isolated Cl adatom on an unsupported GaTe monolayer / HSE (remark: not checked against measurements) / formation energy when neutral (from Cl2 gas) 0.13 eV
bare Ni(111), ordered monolayer of the phosphonic acid C12H27O3P (R-PO(OH)2 → RPO3H* + ½ H2, R = dodecyl), 3.85 molecules per nm², 1 per cell / r²SCAN+rVV10 on rev-vdW-DF2 geometries (remark: this kind of calculation missed its lab check; such changes were mostly too negative) / change in work function on coating -1.07 eV
hydroxylated monoclinic HfO2(-111), with 2.3 terminal OH and 2.3 bridging OH per nm², surface O atom (bonded to 3 Hf, and to Hf of the adsorbate; 1.4 Å below the adsorbate-free surface's top heavy atom) beside the adsorbed product of the step O-HfBr3* + H2O → O-HfBr2(OH)* + HBr (earlier: HfBr4 binds at O-H and loses Br as HBr), coverage 0.76 per nm² / PBEsol ΔSCF on r²SCAN+rVV10 geometries (remark: its lab check passed, but had no case like this; the product may have lower forms) / core-level O 1s binding energy (from the vacuum level of the adsorbate-free surface, calibrated to one measured line) 535.23 eV / core-level O 1s binding-energy shift (relative to the substrate's own line) -0.12 eV
clean (10-10) facet of GaN, ordered monolayer of the phosphonic acid C4H11O3P (R-PO(OH)2 → RPO3H* + H*, R = butyl, H* on a surface anion) / BEEF-vdW on rev-vdW-DF2 geometries (remark: this kind of calculation missed its lab check; at one density or more, protons moved, so the layer isn't quite the equation's product) / packing density with the lowest energy per molecule (out of 2.43, 3.04 and 4.06) 3.04 molecules/nm²
clean Mo(110), Si atom (bonded to C and 3 Cl) of intact adsorbed SiMeCl3, coverage 0.89 per nm² / RPBE ΔSCF on r²SCAN+rVV10 geometries (remark: its lab check passed, but had no case like this; at best metastable, as a reacted form is lower) / core-level Si 2p3/2 binding energy (from the Fermi level, calibrated to one measured line) 102.79 eV
CuAu-I ordered In₀.₅Ga₀.₅As (P-4m2), complex formed by tellurium on the arsenic site and a missing indium atom, an ordered alloy, in its lowest form at each charge / HSE (remark: not checked against measurements) / lowest principal value of the elastic dipole (positive if it expands the crystal) (charge -1, Fermi level at the valence band top) -12.2 eV / middle principal value of the elastic dipole (positive if it expands the crystal) (charge -1, Fermi level at the valence band top) -5.4 eV / highest principal value of the elastic dipole (positive if it expands the crystal) (charge -1, Fermi level at the valence band top) -1.2 eV
amorphous In-Ga-Zn oxide (In:Ga:Zn = 5:1:6), Zn atom (bonded to 4 O; 3.90 Å from the defect) at an O vacancy holding one H (charge -1; as H on metal; the missing O was bonded to 4 Zn; nearest metals Zn at 1.8 Å, Zn at 1.9 Å, Zn at 2.1 Å, Zn at 2.1 Å and Ga at 3.5 Å) / r²SCAN (remark: not checked against measurements; a learned potential made the glass; it may ionize in a larger cell; metals trap two of the electrons, and in HSE06 such forms are almost never as stable as charge +1; without the cell's charged background, about 0.2 eV higher per unit of positive charge; with the core hole its sign may differ) / initial-state Zn 1s binding-energy shift (relative to its element's mean in the defect-free film) 0.12 eV / initial-state Zn 1s binding-energy shift (relative to the same atom without the defect) -0.77 eV
atomic I adsorbed on Si-terminated MnP-type RhSi(011) (axes b < a < c) precovered with 4.4 CH2CHCH2 per nm², 1.58 nm² cell / rev-vdW-DF2 / shortest bond from adsorbate I to surface Rh 2.69 Å